First-principles data

compound	space group	system	functional	remark	result
hydroxylated α-cristobalite SiO2(101) (single silanols, 4.9 OH/nm²)	-	O atom (in CrHO3; bonded to H and Cr; accepting an H bond from O, donating an H bond to O) of the adsorbed product of the step O-CrO2Cl* + H2O → O-CrO2(OH)* + HCl (earlier: CrO2Cl2 binds at O-H and loses Cl as HCl), adsorbed at an areal density of 0.61/nm²	PBEsol ΔSCF on r2SCAN+rVV10 geometries	not checked against measurements; the product may have lower forms; less sure, as electrons probably drifted into a level that the hole pulls down	O 1s BE shift (reference: O attached to Cr in CrO2Cl2 vapor) -0.95 eV
HfO2 on Si(001) with an interfacial SiO2 layer	-	O atom (bonded to 1 Si at 1.72 Å and 2 Hf at 2.03 to 2.17 Å; 1.9 Å from the defect's centre; 0.3 Å into the amorphous SiO2 from the SiO2/HfO2 interface nearest the channel's upper face) at an O vacancy (charge +2; 0.5 Å into the amorphous SiO2 from the SiO2/HfO2 interface nearest the channel's upper face) in a stack	r2SCAN ΔSCF on HSE06 geometries	atoms' shifts narrowly missed their lab check; one small model of the interface; includes a wider rearrangement of the stack; the defect has rebonded away from its first site; a final state kept from drawing electrons into an empty level	O 1s core-level shift relative to the mean binding energy inside the defect-free amorphous SiO2 on the channel's upper face 0.93 eV
indium gallium oxide (amorphous, 2 In per 1 Ga)	-	O atom (of a hydroxyl; neighbours Ga at 1.89 Å (which has 4 O), In at 2.33 Å (6 O), In at 2.35 Å (6 O); H at 1.003 Å; 1.0 Å from the defect) at interstitial H (charge +1; as a hydroxyl; nearest metals Ga at 2.3 Å, In at 2.4 Å, Ga at 2.6 Å, In at 3.0 Å and In at 3.4 Å)	LAK ΔSCF on r2SCAN geometries	a learned potential made the glass; without the cell's charged background, about 0.2 eV higher per unit of positive charge	O 1s core-level binding energy shift relative to the O average in the defect-free film 1.59 eV
amorphous ZrO2 film on amorphous Al2O3	-	O atom (bonded to 3 Zr at 2.06 to 2.29 Å; 3.2 Å from the defect's centre; 5.8 Å into the amorphous ZrO2 from the other interface) at an O vacancy (charge +1; spin moment 1 μB; 5.7 Å into the amorphous ZrO2 from the interface) in a stack	PBEsol ΔSCF on HSE06 geometries	atoms' shifts narrowly missed their lab check; one small model of the interface; the mean of any spin-split line	O 1s BE shift (reference: mean peak position inside the amorphous ZrO2, defect absent) -0.06 eV
gallium zinc oxide (amorphous, 1 Ga per 2 Zn)	-	O atom (of a hydroxyl; neighbours Ga at 1.92 Å (which has 4 O), Zn at 2.03 Å (4 O), Zn at 2.25 Å (5 O); H at 0.982 Å; 0.98 Å from the defect) at an O vacancy holding two H (charge +2; as one H on metal and a hydroxyl; the missing O was bonded to 4 Zn; nearest metals Zn at 1.8 Å, Zn at 1.9 Å, Zn at 2.1 Å, Zn at 2.4 Å and Zn at 3.4 Å)	r2SCAN ΔSCF	a learned potential made the glass; without the cell's charged background, about 0.2 eV higher per unit of positive charge	O 1s core-level binding energy shift relative to the O average in the defect-free film 1.23 eV
gallium zinc oxide (amorphous, 5 Ga per 1 Zn)	-	O atom (neighbours Ga at 1.85 Å (which has 5 O), Ga at 1.87 Å (4 O), Ga at 2.02 Å (5 O); 1.45 Å from the defect) at an O vacancy (charge +2; the missing O was bonded to 3 Ga; nearest metals Ga at 1.8 Å, Ga at 2.0 Å, Ga at 2.4 Å, Ga at 3.2 Å and Ga at 3.2 Å)	LAK ΔSCF on r2SCAN geometries	not checked against measurements; a learned potential made the glass; without the cell's charged background, about 0.2 eV higher per unit of positive charge	O 1s core-level binding energy shift relative to the O average in the defect-free film 0.24 eV
zinc-blende GaAs	F-43m	Be on Ga's site next to O on As's site, charge 0, atom: O with 3 Ga at 2.01 Å, part of the defect	HSE06 ΔSCF on r2SCAN geometries	such values missed their lab check; one k-point can split like atoms by about 0.3 eV	O 1s core-level binding energy shift relative to substitutional O on the As site in charge state +1 -0.21 eV
fluorinated monoclinic HfO2(-111) surface (18.3 F/nm²)	-	O atom (bonded to Mo) of intact adsorbed MoOCl4, adsorbed at an areal density of 0.76/nm²	HSE06 ΔSCF on r2SCAN+rVV10 geometries	not checked against measurements; the surface is metastable, as it has a lower form	O 1s BE shift (reference: O attached to Mo in MoOCl4 vapor) -1.06 eV
amorphous In-Ga-Zn oxide (In:Ga:Zn = 10:1:1)	-	O atom (neighbours In at 2.05 Å (which has 6 O), In at 2.10 Å (5 O), In at 2.10 Å (5 O); 2.07 Å from the defect) at an O vacancy (charge +2; the missing O was bonded to 3 In; nearest metals In at 1.8 Å, In at 2.4 Å, In at 2.5 Å, In at 3.2 Å and In at 3.3 Å)	HSE06 ΔSCF on r2SCAN geometries	not checked against measurements; a learned potential made the glass; without the cell's charged background, about 0.2 eV higher per unit of positive charge	O 1s core-level binding energy shift relative to the O average in the defect-free film 0.49 eV
hydroxyl-covered hexagonal La2O3(0001) bearing 10.0 OH groups per square nanometer	-	O atom (in CHO2; bonded to C, and to 2 La of the surface; accepting an H bond from O) of the adsorbed product of the step OH* + HCOOH → O2CH* + H2O, adsorbed at an areal density of 0.83/nm²	PBEsol ΔSCF on r2SCAN+rVV10 geometries	its lab check passed, but had no case like this; one of several forms of this termination; the surface is metastable, as it has a lower form; the substrate's O line converged slowly; the product may have lower forms; a little less sure, as it converged slowly	O 1s core-level shift with respect to the substrate line 3.57 eV
gallium zinc oxide (amorphous, 1 Ga per 1 Zn)	-	O atom (of a hydroxyl; neighbours Ga at 1.92 Å (which has 4 O), Ga at 1.95 Å (4 O); H at 0.974 Å; 0.97 Å from the defect) at an O vacancy holding two H (charge +2; as one H on metal and a hydroxyl; the missing O was bonded to 2 Ga and 1 Zn; nearest metals Ga at 1.9 Å, Ga at 1.9 Å, Ga at 3.5 Å, Zn at 3.8 Å and Ga at 3.8 Å)	LAK ΔSCF on r2SCAN geometries	a learned potential made the glass; includes a lasting rearrangement of the glass; without the cell's charged background, about 0.2 eV higher per unit of positive charge	O 1s core-level binding energy shift relative to the O average in the defect-free film 2.01 eV
amorphous HfO2 film on amorphous SiO2	-	O atom (bonded to 1 H at 0.98 Å, 1 Si at 1.66 Å and 1 Hf at 2.35 Å; bonded to the added H; 0.7 Å into the amorphous SiO2 from the interface) at interstitial H (charge +1; 0.9 Å into the amorphous SiO2 from the interface) in a stack	r2SCAN ΔSCF on HSE06 geometries	atoms' shifts narrowly missed their lab check; one small model of the interface	EB(O 1s, with defect) − EB(O 1s, same atom without defect) 2.96 eV
amorphous In-Ga-Zn oxide (In:Ga:Zn = 1:3:6)	-	O atom (neighbours Zn at 1.95 Å (which has 4 O), Zn at 1.96 Å (4 O), Zn at 2.01 Å (4 O), Zn at 2.11 Å (4 O); 2.0 Å from the defect) at an O vacancy (charge +2; the missing O was bonded to 1 Ga and 3 Zn; nearest metals Zn at 2.0 Å, Zn at 2.1 Å, Zn at 2.1 Å, Ga at 2.5 Å and Zn at 3.2 Å)	r2SCAN ΔSCF	not checked against measurements; a learned potential made the glass; without the cell's charged background, about 0.2 eV higher per unit of positive charge	O 1s core-level binding energy shift relative to the O average in the defect-free film 0.19 eV
(0001)-oriented α-Al2O3 with its surface hydroxylated to 15.3 bridging OH per nm²	-	O atom (in C4H10O2Si; bonded to C and Si; accepting an H bond from O; one of 2 alike) of the adsorbed product of the step O-H* + O-Si(OEt)3* → (O)2Si(OEt)2* + EtOH (earlier: Si(OEt)4 binds at O-H and loses OEt as EtOH), adsorbed at an areal density of 0.73/nm²	r2SCAN ΔSCF on r2SCAN+rVV10 geometries	not checked against measurements; the product may have lower forms	O 1s core-level shift relative to O bonded to C and Si in gas-phase TEOS -0.91 eV; initial-state part of the O 1s shift (relative to O bonded to C and Si in gaseous Si(OEt)4) -0.08 eV; final-state (screening) part of the O 1s shift (relative to O bonded to C and Si in gaseous Si(OEt)4) -0.83 eV
β-Si3N4(0001) termination carrying 6.0 NH2 + 6.0 NH per nm²	-	O atom (in a molecule with no bond to the surface; bonded to C; accepting an H bond from N, accepting an H bond from O) of intact adsorbed 2,2,6,6-tetramethyl-3,5-heptanedione (enol), adsorbed at an areal density of 0.67/nm²	HSE06 ΔSCF on r2SCAN+rVV10 geometries	not checked against measurements; less sure, as electrons probably drifted into a level that the hole pulls down	core-level O 1s binding-energy shift (relative to O bonded to C in gaseous Hthd) -0.64 eV